Simulation summary

TaO2At (Cmcm) / r2SCAN+rVV10 / theoretical least direct gap: 0.82 eV / theoretical band gap with spin-orbit coupling: 0.39 eV / theoretical least direct gap with spin-orbit coupling: 0.39 eV